Computed values

HSE06 run on ZrHf2C2 (Immm) finished: density of states N(E) averaged over approximately E_F ± 0.2 eV = 0.375 states/eV per atom
PBEsol run on rhombohedral KLu2NbO6 (No. 146) finished: wavenumber of the lowest-lying optical phonon at the Brillouin zone centre (negative if imaginary) = 97.02 cm^-1, mean electronic dielectric constant ε_∞ = 4.272, isotropically averaged refractive index n(λ → ∞) = 2.067, optical anisotropy Δn (n_e − n_o) = -0.058
rev-vdW-DF2 run on monoclinic HfTa2VC2 (No. 6) finished: density of states N(E) averaged over approximately E_F ± 0.2 eV = 0.667 states/eV per atom
HSE03 run on LaYMn2Os2P4 (C222) finished: atomic volume = 15.7 Å^3/atom